DFT results

Formula	Space group	Case	Method	Remark	Formation energy [eV]
AuCuSn$_2$	P1	neutral Sn-on-Cu antisite defect (SnCu) (site 1 of 3), vs. pure elements, 24 atoms/cell	WC	doubtful: it includes the strain energy of another functional's geometry	0.58
LaPdGaN	P4/nmm	neutral vacancy on the Ga sublattice (VGa), vs. pure elements, 32 atoms/cell	r²SCAN	-	2.02
HfZrPd$_2$Cu$_2$Al$_2$	P$\bar{4}$m2	neutral vacancy on the Hf sublattice (VHf), vs. pure elements, 32 atoms/cell	r²SCAN	-	1.66
LaZnPS	R$\bar{3}$m	neutral Zn-on-La antisite defect (ZnLa), vs. pure elements, 32 atoms/cell	PBEsol	-	4.49
Fe2Pt3Ni3	F222	neutral Ni-on-Pt antisite (next to 4 Fe, 4 Ni and 4 Pt), 32-atom cell, from the pure elements	PET-OMat-S (machine-learned potential)	-	0.20
K$_2$MgC$_2$O$_6$	R$\bar{3}$m	neutral vacancy on the C sublattice (VC), vs. pure elements, 44 atoms/cell	MACE-MPA-0 (machine-learned potential)	-	9.79
YScSb$_2$	P$\bar{3}$m1	neutral Sb self-interstitial (Sb$_\text{i}$), vs. pure elements, 36 atoms/cell	r²SCAN	-	2.61
CaMg$_{14}$Zr	P4/mmm	neutral vacancy on the Mg sublattice (VMg) (site 1 of 5), vs. pure elements, 32 atoms/cell	r²SCAN+rVV10	doubtful: it includes the strain energy of another functional's geometry	1.22
SrCaPt$_8$B$_2$	P$\bar{3}$1m	neutral vacancy on the Pt sublattice (VPt) (13-fold site), vs. pure elements, 36 atoms/cell	PBEsol	-	1.94
KNaMg$_2$Bi$_2$	P4mm	neutral Mg-on-Na antisite defect (MgNa), vs. pure elements, 24 atoms/cell	PBEsol	-	1.14
Y$_2$I$_3$	C2/m	neutral vacancy on the Y sublattice (VY) (9-fold site), 30-atom supercell, I-rich conditions	r²SCAN	doubtful: it includes the strain energy of another functional's geometry	-1.92
La$_2$PdCuGe$_2$	P$\bar{6}$m2	neutral vacancy on the Ge sublattice (VGe) (next to 3 Pd), vs. pure elements, 24 atoms/cell	optB88-vdW	doubtful: it includes the strain energy of another functional's geometry	1.98
BaAl$_2$S$_2$Se$_2$	Cccm	neutral Li at an interstitial site (Li$_\text{i}$), vs. pure elements, 42 atoms/cell	r²SCAN	-	0.85
Sc$_3$ZnO	P6$_3$/m	neutral C at an interstitial site (C$_\text{i}$), vs. pure elements, 30 atoms/cell	HSE06	doubtful: it includes the strain energy of another functional's geometry	-0.38
BaSrGa4O8	Imm2	neutral Cu interstitial, 28-atom cell, from the pure elements	MACE-MPA-0+D3(BJ) (machine-learned potential)	-	1.45
CdZnGeO$_4$	Cmcm	neutral vacancy on the Zn sublattice (VZn), vs. pure elements, 28 atoms/cell	r²SCAN+D3(BJ)	-	6.60
HfPd$_2$Au	P4/mmm	neutral Pd-on-Hf antisite defect (PdHf), vs. pure elements, 32 atoms/cell	HSE06	doubtful: it includes the strain energy of another functional's geometry	1.60
Al3P2As	Pm	neutral As vacancy (site 1 of 2), 48-atom cell, from the pure elements	HSE06	doubtful: it includes the strain energy of another functional's geometry	4.41
MnCo$_6$P$_4$	P$\bar{6}$m2	neutral vacancy on the Co sublattice (VCo) (11-fold site), vs. pure elements, 33 atoms/cell	PET-OMat-S (machine-learned potential)	-	1.26
Sc$_2$ZrIr$_9$	P4/mmm	neutral N at an interstitial site (N$_\text{i}$), vs. pure elements, 24 atoms/cell	r²SCAN+SOC	-	1.21
Ta$_3$Nb$_2$CN$_4$	P3m1	neutral vacancy on the C sublattice (VC), vs. pure elements, 40 atoms/cell	r²SCAN	-	2.14
Zn$_6$S$_3$Se$_2$Te	P3m1	neutral vacancy on the Se sublattice (VSe) (site 2 of 2), vs. pure elements, 36 atoms/cell	BEEF-vdW	doubtful: it includes the strain energy of another functional's geometry	3.11
Yb3Pt4	R-3	neutral Pt vacancy (site 1 of 3), 28-atom cell, Yb-rich	TPSS	doubtful: it includes the strain energy of another functional's geometry	-0.31
Sc$_3$HfAl$_8$	Cm	neutral vacancy on the Al sublattice (VAl) (site 2 of 4), vs. pure elements, 36 atoms/cell	HSE06	doubtful: it includes the strain energy of another functional's geometry	2.26